Computed values

According to r2SCAN-D4/SMD//B3LYP-D4, the aqueous cleavage of the Si-P bond of SiH2(OH)-PH2 (a cluster model of phosphorus-doped silicon) by F⁻ (explicit solvation by 3 further H2O, 1 mol dm⁻³ etchant, by an associative mechanism) (remark: this method missed its lab check) has a Gibbs energy of activation at 25 °C taken as the largest increase from the reactants or any preceding minimum of 39.1 kJ/mol and a common logarithm of the transition-state theory (TST) rate per bond per second in 1 molar etchant at 25 °C of 5.9.

According to ωB97M-V/C-PCM//B3LYP-D4, the splitting of the silicon model compound Si(OH)3-SiH3 at the Si-Si bond by HF in water (explicit solvation by 2 further H2O, 1 mol dm⁻³ etchant, by an associative mechanism) (remark: this method missed its lab check) has a Gibbs energy of activation at 25 °C taken as the largest increase from the reactants or any preceding minimum of 96.6 kJ/mol and a common logarithm of the transition-state theory (TST) rate per bond per second in 1 molar etchant at 25 °C of -4.1.

At the DLPNO-CCSD(T)/CBS//B3LYP-D4 plus ωB97M-V/SMD solvation level, the cleavage of the Si–N bond of the silicon nitride cluster model Si(NH2)3-NH2 by HCl in aqueous solution (microsolvated by 3 additional H2O, c(preassociated etchant) = 1 mol/L, direct path without an adduct) (remark: this method missed its lab check; a lower path may exist; ωB97M-V's Si-N barriers are far below those from measured etch rates) shows a Gibbs energy of activation at 25 °C taken as the largest increase from the reactants or any preceding minimum of 48.7 kJ/mol and a log10 of the Eyring rate constant per bond (s⁻¹) at 25 °C and 1 M preassociated etchant of 4.3.

At the ωB97M-V/C-PCM//B3LYP-D4 level, aqueous-phase silicon–oxygen bond scission by HF2⁻ in silicon oxynitride modeled as the SiF3-OSi(NH2)3 cluster (3 additional explicit water molecules, 1 M etchant, associative mechanism, second alternative to the lowest pathway found) (remark: this method missed its lab check; rough, as a constrained structure stands in for a saddle) shows a Gibbs energy of activation at 25 °C taken as the largest increase from the reactants or any preceding minimum of 65.5 kJ/mol.